| Crystal | Symmetry | Method | Remark | Result |
|---|---|---|---|---|
| tetragonal ordered LaCu2Sn0.5Ge1.5 | P-4m2 | DFT-r2SCAN | metallic, and in good metals electrons carry most of the heat | Pugh's ductility index (B/G) 2.15; longitudinal speed of sound 4.52 km/s; vt 2.42 km/s; Debye-averaged speed of sound 2.71 km/s; θD 303 K; κ_min 0.73 W/m-K |
| hexagonal Nb2NiGa3 | P6_3/mmc | DFT-r2SCAN | - | ħω_p (intraband, unscreened) 2.98 eV; lowest bare plasma energy over all polarisations 2.37 eV; ħω of the lowest plasmon 18.70 eV; total solar absorptance of an opaque surface 44 %; visible transmittance T_vis at a film thickness of 10 nm 20 %; width of the energy range where the principal components of Re ε differ in sign 0.00 eV |
| trigonal Li3LuAs2 | P-3m1 | DFT-r2SCAN | - | shortest Li–As bond length 2.51 Å; distance between nearest lithium atoms 2.61 Å; shortest Lu–As bond length 2.92 Å |
| tetragonal Sr2Ag4SnBi3 | P-4m2 | r2SCAN+rVV10 | - | formation energy from the elements -0.37 eV per atom |
| MgMnAlS4 | Imma | DFT-r2SCAN | - | saturation magnetisation μ_0M_s 0.35 T; DOS spin polarization at EF 100 % |
| Rb2Na2IrO4 | P21/c | DFT-r2SCAN | - | stiffness coefficient c46 -0.1 GPa |
| hexagonal CaRh6Bi4 | P-6m2 | DFT-r2SCAN | - | average atomic basin volume of calcium from Bader analysis 14.3 Å³; average atomic basin volume of rhodium from Bader analysis 19.2 Å³; average atomic basin volume of bismuth from Bader analysis 21.7 Å³ |
| Tl2GaCl3 | Immm | r2SCAN+rVV10 | - | volume 30.3 Å^3/atom |